Calculated properties

- wurtzite AlN, S(N)-B(Al) associate, charge 0, spin 1/2, about Cs symmetry, nucleus: Al with 4 N at 1.87 to 1.93 Å, 3.09 Å from the atom with the most spin, mean of 2 alike: PBEsol on HSE06 geometries (remark: this charge is never the stable one; the isotropic part lacks core polarization) isotropic component of the aluminum-27 hyperfine interaction 20.0 MHz, b(²⁷Al) = (A∥ − A_iso)/2 1.21 MHz